First-principles data

crystal & method & remark & defect segregation energy with respect to bulk NiSi (negative = bound) [eV] \\
\hline
diffusion of the pair of substitutional Mg and a vacancy on Si sites along the (110) twin boundary in MnP-type NiSi & PBEsol & not checked against measurements & -1.24 \\